Calculated properties

According to DFT-PBEsol, the (110) surface of MoNi2Zn (P4/mmm) (9.3 Å film) has a D(E) averaged from about 0.2 eV below to about 0.2 eV above E_F of 0.761 states/eV per atom.
According to DFT-HSE06, the (110) surface of MgZr2Pt (P4mm) (9.4 Å film) has a D(E) averaged from about 0.2 eV below to about 0.2 eV above E_F of 0.615 states/eV per atom.
According to DFT-r2SCAN, a (100)-oriented tetragonal Y-Rh-Sn compound YRh2Sn surface (#139) (8.9 Å film) has a D(E) averaged from about 0.2 eV below to about 0.2 eV above E_F of 0.362 states/eV per atom.
At the optB86b-vdW level, a film, in (001) orientation, of Au-Sn compound AuSn4 (about 10 Å thick, with Sb for the outermost Sn) shows a D(E) averaged from about 0.2 eV below to about 0.2 eV above E_F of 0.347 states/eV per atom.
At the r²SCAN+D3(BJ)-ATM level, the (100) facet of tetragonal palladium aluminum germanide (Pd7AlGe2) (#139) (8.0 Å film) shows a D(E) averaged from about 0.2 eV below to about 0.2 eV above E_F of 0.357 states/eV per atom.
At the MS-B86bl level, the (100) facet of tetragonal niobium nickel silicide (NbNiSi) (#129) (8.8 Å film) shows a D(E) averaged from about 0.2 eV below to about 0.2 eV above E_F of 0.904 states/eV per atom.
At the DFT-r2SCAN level, a film, in (110) orientation, of Ti-Cu-Zn compound Ti4CuZn (about 10 Å thick, with Au for the outermost Cu) shows a D(E) averaged from about 0.2 eV below to about 0.2 eV above E_F of 0.697 states/eV per atom, a spin polarization ratio near the Fermi energy of 11.32 % and a largest on-site spin moment of 1.115 μB.
According to DFT-PBEsol, a (110)-oriented cubic Sc-Ni-Sn compound ScNiSn surface (#216) (6.5 Å film) has a D(E) averaged from about 0.2 eV below to about 0.2 eV above E_F of 0.979 states/eV per atom.
At the HSE12s level, a (110)-oriented tetragonal Hf-Zr-Ag compound HfZr2Ag surface (#123) (8.9 Å film) shows a D(E) averaged from about 0.2 eV below to about 0.2 eV above E_F of 0.961 states/eV per atom.
At the DFT-r2SCAN level, a (110)-oriented tetragonal Ru-Pt-Ni-Al compound RuPtNi2Al4 surface (#99) (6.4 Å film) shows a D(E) averaged from about 0.2 eV below to about 0.2 eV above E_F of 0.412 states/eV per atom.
At the optB88-vdW level, the (100) facet of tetragonal palladium indium antimonide (Pd7InSb2) (#139) (8.0 Å film) shows a D(E) averaged from about 0.2 eV below to about 0.2 eV above E_F of 0.465 states/eV per atom.
At the DFT (LDA) level, a sheet of MnSeTe (P3m1) (1 layer) shows a D(E) averaged from about 0.2 eV below to about 0.2 eV above E_F of 0.634 states/eV per atom, a spin polarization ratio near the Fermi energy of -49.91 %, a largest on-site spin moment of 2.314 μB, an E_MCA (positive: easy axis, negative: easy plane) of -0.009 meV per atom, an E_MCA/A of the film (> 0 for easy axis) of -0.042 mJ/m² and an element-resolved orbital moment for the most magnetic element of 0.045 μB.
According to DFT-PBEsol, the (10-10) facet of hexagonal scandium palladium aluminum silicide (Sc3Pd2Al3Si) (#189) (18.4 Å film) has a D(E) averaged from about 0.2 eV below to about 0.2 eV above E_F of 0.492 states/eV per atom.
According to HSE12s, a (100) film of TiAu (about 14 Å thick) has a D(E) averaged from about 0.2 eV below to about 0.2 eV above E_F of 0.486 states/eV per atom, a spin polarization ratio near the Fermi energy of 1.08 % and a largest on-site spin moment of 1.282 μB.
According to optB86b-vdW, tetragonal calcium cobalt nickel silicide (CaCoNiSi2) (#119) has a D(E) averaged from about 0.2 eV below to about 0.2 eV above E_F of 0.740 states/eV per atom.
According to DFT-r2SCAN, hexagonal lanthanum nickel germanide (LaNiGe) (#194) has a D(E) averaged from about 0.2 eV below to about 0.2 eV above E_F of 1.012 states/eV per atom.
According to DFT-r2SCAN, the (110) surface of HfMoSi4 (P4/mmm) (4.5 Å film) has a D(E) averaged from about 0.2 eV below to about 0.2 eV above E_F of 0.569 states/eV per atom.
According to DFT-r2SCAN, a (10-10)-oriented rhombohedral Ru-Co compound Ru5Co surface (#155) (4.0 Å film) has a D(E) averaged from about 0.2 eV below to about 0.2 eV above E_F of 1.101 states/eV per atom, a spin polarization ratio near the Fermi energy of 4.16 % and a largest on-site spin moment of 2.131 μB.
According to optB88-vdW, the (11-20) surface of Hf4AlC2Te (P-6m2) (5.0 Å film) has a D(E) averaged from about 0.2 eV below to about 0.2 eV above E_F of 0.694 states/eV per atom.
According to DFT-HSE06, a film, in (110) orientation, of Mg-Ti-Zn compound MgTiZn2 (about 9 Å thick, with Al for the outermost Mg) has a D(E) averaged from about 0.2 eV below to about 0.2 eV above E_F of 0.406 states/eV per atom.
According to N12-SX, a (001)-oriented tetragonal Ta-In compound Ta4In surface (#87) (6.9 Å film) has a D(E) averaged from about 0.2 eV below to about 0.2 eV above E_F of 0.460 states/eV per atom.
According to DFT-r2SCAN, a film, in (110) orientation, of Pt-Au compound PtAu3 (about 8 Å thick ({100} on the underlying cubic axes)) has a D(E) averaged from about 0.2 eV below to about 0.2 eV above E_F of 0.392 states/eV per atom.
According to r²SCAN+SOC, a (110)-oriented tetragonal La-Pd-Ga compound La2PdGa surface (#123) (7.7 Å film) (remark: doubtful) has a D(E) averaged from about 0.2 eV below to about 0.2 eV above E_F of 0.829 states/eV per atom.
According to HSE12s, a (001)-oriented tetragonal Sr-Ag compound Sr4Ag surface (#87) (8.1 Å film) (remark: doubtful) has a D(E) averaged from about 0.2 eV below to about 0.2 eV above E_F of 0.873 states/eV per atom.
At the DFT-r2SCAN level, a (001)-oriented A15 molybdenum surface (10.6 Å film) shows a D(E) averaged from about 0.2 eV below to about 0.2 eV above E_F of 0.814 states/eV per atom.
At the DFT-HSE06 level, a (110)-oriented tetragonal Mg-Hf-Zr-Zn compound MgHfZrZn surface (#99) (10.9 Å film) shows a D(E) averaged from about 0.2 eV below to about 0.2 eV above E_F of 0.657 states/eV per atom.
At the DFT-PBEsol level, a (110)-oriented orthorhombic Zr3CAs surface (#63) (13.3 Å film) shows a D(E) averaged from about 0.2 eV below to about 0.2 eV above E_F of 0.686 states/eV per atom.
At the DFT-PBEsol level, a (100)-oriented tetragonal Cr2La2CSi2 surface (#139) (6.0 Å film) (remark: doubtful) shows a D(E) averaged from about 0.2 eV below to about 0.2 eV above E_F of 0.869 states/eV per atom.
According to DFT-HSE06, a (010)-oriented monoclinic Ba-Ca-Zn compound BaCaZn surface (#12) (8.9 Å film) has a D(E) averaged from about 0.2 eV below to about 0.2 eV above E_F of 0.815 states/eV per atom.
At the DFT-HSE06 level, a (010)-oriented orthorhombic Ag-Cu compound AgCu5 surface (#38) (6.6 Å film) shows a D(E) averaged from about 0.2 eV below to about 0.2 eV above E_F of 0.209 states/eV per atom.
At the r²SCAN+SOC level, a (11-20)-oriented hexagonal BaGeAs surface (#187) (4.6 Å film) shows a D(E) averaged from about 0.2 eV below to about 0.2 eV above E_F of 0.396 states/eV per atom.
At the DFT-PBEsol level, the (101) surface of Mg4ZnIn5 (P4/mmm) (9.4 Å film) shows a D(E) averaged from about 0.2 eV below to about 0.2 eV above E_F of 0.386 states/eV per atom.